Computed values

| Compound | Space group | Case | Functional | Length of the most stretched Ta–N bond at 0% tensile strain [Å] | Length of the most stretched Ta–N bond at 1% tensile strain [Å] | Length of the most stretched Ta–N bond at 2.5% tensile strain [Å] | Length of the most stretched Ta–N bond at 5% tensile strain [Å] | Length of the most stretched Ta–N bond at 7.5% tensile strain [Å] | Length of the most stretched Ta–N bond at 10% tensile strain [Å] |
|---|---|---|---|---|---|---|---|---|---|
| TaN | P-62m | ε-phase structure, in tension along [0001], other stresses relaxed | DFT (r2SCAN) | 2.164 | 2.171 | 2.182 | 2.201 | 2.220 | 2.240 |